Simulation summary

formula; method; remark; minimum bond length from adsorbed-species tantalum to surface nitrogen [Å]; shortest bond between an Ta atom of the adsorbate and an Ta atom of the surface [Å]; minimum bond length from adsorbed-species chlorine to surface tantalum [Å]; minimum bond length from adsorbed-species nitrogen to surface tantalum [Å]; maximum Ta–Cl bond distance in the adsorbate [Å]; Cl–H bond distance in the adsorbate [Å]
Ta(HCl)NCl2 adsorbed on N-terminated ε-TaN(10-11); rev-vdW-DF2; some starts fell apart, so it may be short-lived; 2.02; 2.73; 2.50; 2.05; 3.09; 1.30